{"formula": "tetragonal TiAl(101)/hexagonal MoTe2(0001) junction", "xc": "r2SCAN+rVV10", "closest atomic contact across the interface [angstrom]": 2.77, "potential step due to the interface dipole [eV]": 0.199}
{"formula": "tetragonal Zr2Ni(211)/rhombohedral TlBiS2(0001) junction", "xc": "r2SCAN+rVV10", "closest atomic contact across the interface [angstrom]": 2.46, "potential step due to the interface dipole [eV]": -0.125}
{"formula": "hexagonal YSi2(10-10)/cubic Li2AgSb(110) junction", "xc": "r2SCAN+rVV10", "closest atomic contact across the interface [angstrom]": 2.52, "potential step due to the interface dipole [eV]": 0.575}
{"formula": "cubic Cu(110)/hexagonal MnTe(10-12) junction", "xc": "r2SCAN+rVV10", "closest atomic contact across the interface [angstrom]": 2.44, "potential step due to the interface dipole [eV]": 0.404}
{"formula": "Fm-3m Pd(100) on Pnma SrGd2O4(001)", "xc": "r2SCAN+rVV10", "closest atomic contact across the interface [angstrom]": 2.02, "potential step due to the interface dipole [eV]": 1.31}
{"formula": "C2/m In2Si2O7(110) on Fd-3m Si(100), fit 2", "xc": "r2SCAN+rVV10", "closest atomic contact across the interface [angstrom]": 1.68, "potential step due to the interface dipole [eV]": -0.103}
{"formula": "cubic ScSe(100)/orthorhombic Sb2S3(101) junction, coincidence cell 2", "xc": "r2SCAN+rVV10", "closest atomic contact across the interface [angstrom]": 2.47, "potential step due to the interface dipole [eV]": -1.71}
{"formula": "tetragonal TiAl3(001)/cubic GaAs(110) junction", "xc": "r2SCAN+rVV10", "closest atomic contact across the interface [angstrom]": 2.60, "potential step due to the interface dipole [eV]": -0.248}